Relaxed structures from a DFT study of an O vacancy in amorphous InGaZnO4 of low density (5.53 g/cm³)

They can include metastable forms and reference structures, such as a clean host or a free molecule. Learned potentials proposed many of the starting structures, and made any amorphous part.

A periodic cell (Ga24In24O95Zn24, charge +2), relaxed in r2SCAN:
167
Lattice="13.1285 0 0 0 13.1285 0 0 0 13.1285" pbc="T T T"
Ga 11.426 0.252 0.031
O 1.927 8.169 0.029
O 5.159 2.05 0.14
O 7.793 0.33 0.247
Zn 6.182 3.836 0.329
O 10.573 11.732 0.343
Zn 1.428 0.479 0.444
O 2.696 5.143 0.444
O 0.269 3.733 0.515
O 6.215 8.097 0.595
In 5.936 10.116 0.73
In 10.04 6.496 0.832
Ga 6.153 0.6 0.943
Zn 9.888 9.904 0.922
O 5.297 12.111 1.017
O 12.808 0.711 1.181
Zn 9.321 2.868 1.279
O 10.681 4.485 1.314
O 5.571 5.442 1.335
O 8.035 10.623 1.3
O 10.826 8.385 1.373
O 3.962 9.716 1.455
Zn 13.031 5.324 1.614
In 3.342 11.695 1.597
Ga 2.593 8.494 1.693
Zn 12.663 8.482 1.773
Ga 3.808 5.265 1.926
O 2.649 0.506 2.048
Zn 3.955 1.973 1.974
Zn 12.95 2.325 1.997
O 1.104 9.522 2.209
In 6.688 7.095 2.329
O 8.643 6.423 2.485
O 5.826 1.39 2.561
O 0.087 6.813 2.703
O 3.325 7.021 2.729
O 3.693 3.679 2.857
O 9.917 2.334 2.976
O 12.88 3.709 3.209
In 7.787 11.008 3.348
Zn 10.902 3.958 3.367
O 7.074 8.973 3.376
O 2.97 11.382 3.687
Zn 1.912 0.037 3.945
O 5.866 11.705 3.917
Zn 1.207 10.318 3.986
O 7.999 0.053 4.134
Ga 6.162 0.458 4.101
O 5.713 6.655 4.243
In 9.486 6.806 4.313
O 11.185 8.012 4.326
Ga 9.071 1.62 4.417
O 1.801 1.864 4.415
Ga 12.886 7.312 4.444
Ga 3.928 7.415 4.458
O 9.296 10.78 4.708
Ga 4.4 10.919 4.734
Ga 0.616 3.207 4.794
O 10.471 5.104 4.786
In 3.609 2.966 4.902
O 0.691 11.942 4.895
O 0.909 8.667 4.993
O 4.535 9.079 4.96
O 4.739 1.114 5.075
O 7.798 2.562 5.266
Zn 10.424 9.435 5.307
O 1.996 4.259 5.416
In 6.633 8.717 5.389
O 10.275 0.847 5.617
Ga 6.226 5.629 5.69
Zn 9.324 12.354 5.728
O 5.046 4.278 5.821
O 8.612 7.99 5.801
O 13.073 6.153 5.884
O 12.357 3.157 5.966
O 3.186 6.768 6.024
O 7.884 5.237 6.337
Ga 1.665 5.733 6.394
O 4.4 11.599 6.429
Ga 4.229 0.429 6.741
In 11.385 4.947 6.656
Zn 0.402 9.226 6.706
Ga 1.068 12.188 6.673
Ga 8.162 3.406 6.809
O 11.552 9.837 6.809
O 6.872 10.28 6.777
O 6.132 7.165 6.948
O 2.406 0.221 6.977
In 11.663 1.538 7.012
O 3.761 2.326 7.328
O 9.893 3.461 7.474
Ga 5.047 3.593 7.546
O 12.665 12.857 7.468
In 8.34 6.886 7.649
O 10.518 6.682 7.717
O 1.412 10.637 7.669
O 9.346 11.845 7.694
Ga 5.692 11.42 7.815
Zn 11.297 11.588 7.797
In 4.274 6.953 7.876
O 5.572 0.155 8.018
O 6.74 3.06 7.994
Ga 8.286 10.322 7.953
O 1.606 5.636 8.263
Zn 2.237 1.526 8.388
O 0.511 2.335 8.479
O 0.13 8.406 8.522
In 11.141 8.615 8.487
O 4.625 5.062 8.575
O 8.979 8.8 8.688
O 11.877 4.753 8.806
O 2.954 8.152 8.806
Zn 2.988 10.117 8.755
O 10.983 1.156 8.987
Zn 6.213 1.664 9.224
Ga 1.384 7.246 9.181
O 4.732 10.646 9.234
O 7.227 11.153 9.224
Zn 0.394 10.3 9.415
Zn 8.589 12.67 9.433
In 10.496 3.084 9.525
In 0.63 4.111 9.537
O 11.62 10.559 9.475
Ga 10.608 5.93 9.57
O 8.682 6.105 9.605
O 1.721 0.384 10.034
In 12.837 0.948 10.032
Zn 6.119 9.714 10.239
O 4.647 2.535 10.32
O 8.575 2.874 10.293
O 11.011 7.554 10.435
O 7.109 0.519 10.454
O 1.945 10.528 10.533
In 4.293 4.584 10.56
O 6.729 8.001 10.588
Zn 5.772 12.273 10.748
O 12.469 2.912 10.886
O 0.8 6.795 10.861
In 8.797 8.035 10.926
O 2.17 4.242 10.968
O 10.397 4.719 11.063
Ga 2.426 12.23 11.118
O 9.527 12.622 11.104
O 4.043 6.553 11.21
In 8.248 4.707 11.314
O 4.113 12.946 11.398
In 11.209 10.98 11.488
O 6.162 4.835 11.665
Ga 12.447 7.568 11.731
O 12.393 12.791 11.65
In 8.555 1.484 11.81
Ga 4.058 1.614 11.782
O 9.448 9.757 11.947
O 6.448 10.799 11.901
O 12.631 9.39 12.032
Zn 2.38 6.623 12.139
In 5.874 6.872 12.141
Zn 1.354 9.896 12.437
O 8.554 6.553 12.462
In 8.352 11.593 12.513
In 11.575 3.84 12.55
O 2.458 1.961 12.704
Ga 1.87 3.707 12.716
O 10.47 1.861 12.924
O 2 11.784 12.947
O 12.041 6.285 13
O 8.025 3.31 13.095

A periodic cell (Ga24In24O95Zn24, charge +2), relaxed in HSE06:
167
Lattice="13.1285 0 0 0 13.1285 0 0 0 13.1285" pbc="T T T"
Ga 11.431 0.254 0.026
O 1.959 8.175 0.017
O 5.157 2.046 0.146
O 7.782 0.332 0.223
Zn 6.197 3.844 0.327
O 10.571 11.741 0.333
O 2.721 5.128 0.445
Zn 1.44 0.472 0.452
O 0.258 3.743 0.506
O 6.21 8.084 0.607
In 5.943 10.106 0.711
In 10.044 6.515 0.836
Ga 6.149 0.591 0.933
Zn 9.901 9.914 0.917
O 5.3 12.101 0.99
O 12.812 0.715 1.169
Zn 9.331 2.881 1.278
O 10.711 4.507 1.311
O 8.027 10.622 1.305
O 5.584 5.429 1.367
O 10.818 8.393 1.397
O 3.976 9.72 1.434
Zn 12.953 5.324 1.611
In 3.36 11.692 1.587
Ga 2.614 8.494 1.68
Zn 12.665 8.455 1.78
Ga 3.818 5.257 1.931
O 2.667 0.494 2.043
Zn 3.969 1.973 1.986
Zn 12.946 2.334 1.981
O 1.116 9.496 2.203
In 6.697 7.088 2.337
O 8.653 6.443 2.492
O 5.832 1.364 2.553
O 0.065 6.794 2.72
O 3.334 7.02 2.724
O 3.698 3.676 2.872
O 9.871 2.364 2.996
O 12.853 3.679 3.233
Zn 10.887 3.954 3.408
O 7.078 8.954 3.4
In 7.78 10.975 3.351
O 2.985 11.365 3.665
Zn 1.919 0.033 3.934
O 5.871 11.687 3.892
Zn 1.219 10.304 3.972
Ga 6.146 0.436 4.093
O 7.978 0.056 4.169
O 5.717 6.64 4.245
In 9.492 6.829 4.315
O 11.184 8.018 4.333
Ga 9.039 1.63 4.431
O 1.802 1.861 4.418
Ga 12.88 7.305 4.453
Ga 3.937 7.4 4.451
O 9.32 10.801 4.665
Ga 4.407 10.901 4.714
Ga 0.608 3.19 4.806
O 10.459 5.129 4.808
In 3.602 2.966 4.909
O 0.715 11.931 4.884
O 0.884 8.669 4.996
O 4.539 9.064 4.95
O 4.733 1.111 5.062
O 7.796 2.581 5.296
Zn 10.493 9.499 5.256
O 1.985 4.238 5.432
In 6.624 8.697 5.404
O 10.254 0.85 5.61
Ga 6.221 5.627 5.7
Zn 9.277 12.362 5.725
O 5.033 4.282 5.828
O 8.576 7.948 5.804
O 13.066 6.14 5.881
O 12.358 3.149 5.994
O 3.168 6.756 6.006
O 7.855 5.232 6.389
Ga 1.652 5.72 6.39
O 4.419 11.598 6.398
Ga 4.231 0.419 6.726
In 11.379 4.943 6.666
Zn 0.397 9.238 6.71
Ga 1.065 12.19 6.663
Ga 8.151 3.411 6.841
O 11.547 9.841 6.815
O 6.879 10.275 6.764
O 6.102 7.16 6.949
O 2.415 0.204 6.978
In 11.636 1.524 6.993
O 3.777 2.311 7.326
O 12.648 12.859 7.417
O 9.887 3.472 7.49
Ga 5.039 3.597 7.548
O 10.525 6.682 7.729
In 8.355 6.878 7.653
O 1.407 10.645 7.667
O 9.337 11.841 7.683
In 4.249 6.932 7.849
Ga 5.685 11.405 7.802
Zn 11.293 11.59 7.803
Ga 8.285 10.318 7.944
O 5.56 0.136 8.008
O 6.723 3.058 8.014
O 1.584 5.64 8.257
Zn 2.247 1.51 8.385
O 0.55 2.349 8.515
O 0.12 8.409 8.521
In 11.137 8.618 8.48
O 4.592 5.058 8.576
O 8.983 8.801 8.676
O 11.879 4.755 8.815
O 2.946 8.125 8.79
Zn 2.983 10.088 8.761
O 11.025 1.185 8.977
Zn 6.164 1.648 9.216
Ga 1.368 7.245 9.173
O 4.737 10.606 9.2
O 7.223 11.149 9.208
Zn 0.392 10.303 9.407
Zn 8.561 12.658 9.436
In 10.513 3.094 9.521
In 0.637 4.119 9.541
O 11.616 10.559 9.476
Ga 10.614 5.936 9.576
O 8.693 6.114 9.611
O 1.707 0.366 10.04
In 12.852 0.977 10.044
Zn 6.129 9.723 10.233
O 4.633 2.556 10.344
O 8.618 2.884 10.316
O 7.105 0.538 10.445
O 11.013 7.564 10.429
O 1.949 10.529 10.527
In 4.303 4.599 10.566
O 6.758 8.023 10.62
Zn 5.787 12.289 10.784
O 12.469 2.925 10.889
O 0.8 6.82 10.859
In 8.815 8.038 10.933
O 2.166 4.27 10.977
O 10.412 4.729 11.07
Ga 2.43 12.225 11.116
O 9.506 12.624 11.103
O 4.067 6.549 11.228
In 8.266 4.713 11.319
O 4.109 12.961 11.38
In 11.207 10.988 11.481
O 12.366 12.803 11.632
O 6.184 4.856 11.666
Ga 12.448 7.587 11.724
In 8.557 1.485 11.805
Ga 4.049 1.622 11.794
O 9.458 9.766 11.945
O 6.467 10.806 11.901
O 12.63 9.406 12.028
Zn 2.388 6.618 12.134
In 5.891 6.884 12.135
Zn 1.362 9.889 12.426
In 11.566 3.825 12.546
O 8.587 6.558 12.459
In 8.366 11.596 12.527
O 2.449 1.972 12.701
Ga 1.867 3.717 12.719
O 10.472 1.862 12.932
O 2.016 11.786 12.943
O 12.038 6.333 13.012
O 8.035 3.314 13.089

A periodic cell (Ga24In24O95Zn24, charge +2), relaxed in r2SCAN:
167
Lattice="13.1285 0 0 0 13.1285 0 0 0 13.1285" pbc="T T T"
Ga 11.369 0.231 0.029
O 1.906 8.157 0.036
Zn 1.395 0.487 0.177
O 7.795 0.299 0.272
Zn 6.151 3.802 0.271
O 10.531 11.705 0.355
O 0.283 3.713 0.565
O 2.427 5.313 0.639
O 6.218 8.095 0.59
In 5.901 10.112 0.719
Ga 6.095 0.593 0.83
In 10.058 6.481 0.877
Zn 9.877 9.884 0.924
O 5.228 12.103 0.925
O 12.824 0.716 1.063
Zn 9.28 2.859 1.291
O 10.613 4.473 1.327
O 5.506 5.441 1.254
O 8.006 10.584 1.283
Zn 0.293 5.505 1.405
O 10.832 8.376 1.373
O 3.973 9.686 1.521
In 3.31 11.676 1.624
Ga 2.581 8.493 1.703
Zn 3.724 1.975 1.858
Ga 3.778 5.308 1.949
Zn 12.64 8.47 1.852
O 2.467 0.452 1.99
Zn 13.016 2.257 2.002
O 1.086 9.51 2.228
In 6.712 7.115 2.318
O 5.606 1.373 2.422
O 8.643 6.404 2.53
O 0.105 6.792 2.725
O 3.643 3.689 2.821
O 3.317 7.036 2.764
O 9.897 2.323 2.968
O 12.901 3.521 3.316
Zn 10.978 3.923 3.312
In 7.777 11.026 3.311
O 7.077 8.989 3.37
O 2.946 11.355 3.696
O 5.812 11.667 3.804
Zn 1.853 0.02 3.868
Ga 6.06 0.422 3.938
O 7.906 0.083 4.004
Zn 1.198 10.311 4.008
O 5.74 6.668 4.211
O 11.178 7.94 4.341
Ga 8.988 1.615 4.364
In 9.506 6.68 4.376
Ga 12.896 7.275 4.468
Ga 3.954 7.418 4.47
O 1.881 1.781 4.561
O 9.289 10.777 4.669
Ga 4.393 10.891 4.707
In 3.686 2.967 4.837
O 10.538 4.997 4.81
Ga 0.652 3.105 4.876
O 0.699 11.955 4.91
O 4.728 1.066 5.012
O 0.889 8.661 5.005
O 4.557 9.068 5.006
O 7.788 2.617 5.243
Zn 10.362 9.372 5.285
In 6.676 8.743 5.379
O 2.035 4.188 5.482
O 10.172 0.837 5.592
Ga 6.301 5.658 5.645
O 5.117 4.319 5.745
Zn 9.321 12.309 5.721
O 8.647 7.982 5.79
O 13.109 6.119 5.902
O 3.203 6.752 6.025
O 12.509 3.091 6.19
O 7.956 5.256 6.314
Ga 1.701 5.692 6.407
O 4.395 11.598 6.39
Ga 4.241 0.399 6.695
In 11.45 4.9 6.688
Zn 0.357 9.269 6.692
O 6.916 10.323 6.743
Ga 1.076 12.253 6.679
Ga 8.205 3.404 6.796
O 11.502 9.824 6.78
O 6.172 7.173 6.927
In 11.485 1.519 7.032
O 3.868 2.385 7.12
O 2.445 0.215 7.184
O 12.636 12.9 7.412
O 9.937 3.371 7.482
Ga 5.122 3.666 7.475
O 10.529 6.652 7.721
In 8.354 6.898 7.661
O 1.362 10.672 7.654
O 9.357 11.864 7.701
Ga 5.691 11.413 7.789
Zn 11.326 11.58 7.776
Zn 2.205 1.983 7.883
In 4.306 7.008 7.852
O 5.58 0.153 7.97
O 6.774 3.087 7.986
Ga 8.291 10.343 7.97
O 1.611 5.611 8.281
O 4.62 5.093 8.525
O 0.123 8.416 8.514
In 11.129 8.602 8.472
O 8.966 8.803 8.684
Zn 2.953 10.137 8.688
O 0.71 2.365 8.793
O 11.886 4.738 8.846
O 2.946 8.154 8.797
O 11.114 1.19 9.079
Ga 1.378 7.247 9.139
O 4.737 10.514 9.109
Zn 6.15 1.667 9.178
O 7.203 11.169 9.22
Zn 0.362 10.286 9.441
O 11.589 10.538 9.439
Zn 8.578 12.691 9.42
In 10.537 3.084 9.605
Ga 10.605 5.922 9.587
O 8.685 6.106 9.614
In 0.631 4.228 9.711
In 12.942 1.032 10.224
O 4.536 2.536 10.174
Zn 6.089 9.694 10.219
O 8.607 2.889 10.311
O 7.122 0.569 10.398
O 11.003 7.55 10.433
In 4.316 4.584 10.513
O 1.947 10.613 10.46
O 6.712 7.984 10.597
O 0.771 6.728 10.808
Zn 5.867 12.291 10.782
In 8.778 8.018 10.943
O 12.468 2.986 10.982
O 2.218 4.275 11.098
O 10.415 4.751 11.111
O 9.48 12.589 11.097
O 1.641 0.663 11.23
O 4.033 6.522 11.242
In 8.269 4.712 11.341
Ga 2.496 12.17 11.252
O 4.162 12.946 11.279
In 11.149 10.964 11.448
O 6.171 4.833 11.612
O 12.269 12.741 11.624
Ga 4.042 1.627 11.697
Ga 12.443 7.552 11.709
In 8.495 1.497 11.831
O 12.645 9.382 11.92
O 6.448 10.771 11.883
O 9.441 9.728 11.953
Zn 2.356 6.638 12.106
In 5.867 6.848 12.16
O 8.568 6.555 12.499
Zn 1.302 9.88 12.485
In 8.35 11.576 12.533
In 11.557 3.845 12.646
Ga 1.919 3.753 12.831
O 10.429 1.848 12.923
O 5.441 1.994 12.914
O 12.114 6.293 13.027
O 2.055 11.611 13.017
O 2.843 2.202 13.09
O 8.026 3.34 13.097

A periodic cell (Ga24In24O95Zn24, charge +2), relaxed in HSE06:
167
Lattice="13.1285 0 0 0 13.1285 0 0 0 13.1285" pbc="T T T"
Ga 11.376 0.23 0.034
O 1.922 8.155 0.028
O 7.789 0.303 0.242
Zn 1.405 0.476 0.203
Zn 6.167 3.809 0.269
O 10.527 11.709 0.344
O 0.267 3.729 0.557
O 6.232 8.083 0.601
O 2.423 5.311 0.65
In 5.918 10.098 0.706
Ga 6.11 0.583 0.851
In 10.059 6.486 0.868
Zn 9.887 9.885 0.911
O 5.254 12.087 0.926
O 12.825 0.712 1.07
Zn 9.285 2.864 1.279
O 10.608 4.483 1.31
O 5.511 5.438 1.271
O 8.005 10.587 1.291
Zn 0.302 5.539 1.372
O 10.822 8.37 1.38
O 3.989 9.681 1.487
In 3.339 11.667 1.611
Ga 2.598 8.493 1.689
Zn 3.77 1.98 1.833
Zn 12.634 8.455 1.865
O 2.518 0.44 1.976
Zn 13.002 2.275 1.984
Ga 3.783 5.301 1.95
O 1.096 9.488 2.218
In 6.716 7.106 2.328
O 5.648 1.348 2.447
O 8.651 6.424 2.526
O 0.09 6.78 2.736
O 3.665 3.683 2.824
O 3.327 7.036 2.759
O 9.847 2.358 2.985
O 12.864 3.49 3.34
Zn 10.956 3.933 3.33
In 7.773 10.994 3.318
O 7.08 8.97 3.389
O 2.972 11.334 3.671
Zn 1.88 0.02 3.85
O 5.833 11.655 3.815
Ga 6.069 0.407 3.965
Zn 1.214 10.301 3.99
O 7.91 0.075 4.066
O 5.744 6.649 4.211
O 11.191 7.962 4.331
Ga 8.974 1.632 4.387
In 9.527 6.719 4.351
O 1.881 1.787 4.54
Ga 12.9 7.275 4.472
Ga 3.964 7.405 4.464
O 9.297 10.791 4.649
Ga 4.404 10.876 4.698
In 3.679 2.962 4.837
O 10.524 5.033 4.82
Ga 0.643 3.093 4.879
O 0.73 11.95 4.887
O 4.728 1.065 5.016
O 0.877 8.666 5.007
O 4.566 9.054 4.994
O 7.781 2.617 5.282
Zn 10.394 9.41 5.261
In 6.673 8.724 5.39
O 2.027 4.17 5.488
O 10.166 0.845 5.593
Ga 6.296 5.651 5.656
Zn 9.257 12.334 5.709
O 5.102 4.321 5.753
O 8.631 7.951 5.783
O 13.103 6.109 5.893
O 3.19 6.74 6.007
O 12.511 3.089 6.209
O 7.922 5.243 6.37
Ga 1.69 5.679 6.397
O 4.404 11.592 6.373
Ga 4.238 0.388 6.687
In 11.442 4.897 6.687
Zn 0.348 9.281 6.692
O 6.913 10.31 6.735
Ga 1.064 12.25 6.659
Ga 8.191 3.404 6.832
O 11.494 9.82 6.788
O 6.151 7.171 6.924
In 11.48 1.513 7.016
O 2.438 0.209 7.149
O 3.874 2.377 7.126
O 12.61 12.89 7.349
O 9.932 3.381 7.49
Ga 5.112 3.668 7.477
O 10.538 6.654 7.727
In 8.372 6.891 7.654
O 1.357 10.681 7.651
O 9.337 11.863 7.687
In 4.287 6.989 7.824
Ga 5.68 11.395 7.784
Zn 11.306 11.581 7.773
Zn 2.213 1.954 7.888
O 5.556 0.132 7.976
O 6.75 3.08 8.007
Ga 8.287 10.337 7.956
O 1.588 5.614 8.269
O 4.598 5.09 8.529
O 0.113 8.422 8.509
In 11.125 8.606 8.471
O 8.969 8.802 8.665
Zn 2.945 10.114 8.702
O 0.759 2.364 8.845
O 11.89 4.742 8.845
O 2.94 8.129 8.776
O 11.167 1.224 9.065
Ga 1.363 7.248 9.122
O 4.739 10.478 9.09
Zn 6.108 1.652 9.179
O 7.195 11.158 9.203
Zn 0.357 10.294 9.425
O 11.582 10.542 9.439
Zn 8.535 12.671 9.424
In 10.554 3.095 9.59
Ga 10.609 5.928 9.584
O 8.692 6.114 9.611
In 0.637 4.23 9.703
O 4.533 2.554 10.226
Zn 6.1 9.704 10.22
In 12.946 1.063 10.257
O 8.646 2.886 10.319
O 7.106 0.582 10.405
O 11.004 7.557 10.425
In 4.326 4.599 10.521
O 1.941 10.622 10.456
O 6.737 8.004 10.63
O 0.774 6.764 10.8
Zn 5.862 12.312 10.835
In 8.792 8.015 10.945
O 12.473 3.011 10.988
O 2.21 4.322 11.101
O 10.421 4.756 11.102
O 9.458 12.588 11.091
O 1.621 0.641 11.249
In 8.282 4.706 11.332
O 4.061 6.517 11.269
Ga 2.49 12.167 11.264
O 4.147 12.961 11.296
In 11.144 10.974 11.439
O 6.191 4.846 11.612
O 12.239 12.756 11.612
Ga 4.025 1.635 11.731
Ga 12.443 7.57 11.698
In 8.52 1.489 11.817
O 12.635 9.396 11.925
O 9.445 9.735 11.944
O 6.463 10.78 11.888
Zn 2.364 6.641 12.089
In 5.892 6.853 12.16
O 8.596 6.55 12.485
Zn 1.302 9.872 12.483
In 8.363 11.578 12.545
In 11.548 3.857 12.639
Ga 1.901 3.771 12.823
O 10.436 1.845 12.929
O 5.379 1.997 13.001
O 12.116 6.32 13.02
O 2.068 11.599 13.024
O 2.804 2.217 13.082
O 8.027 3.327 13.073
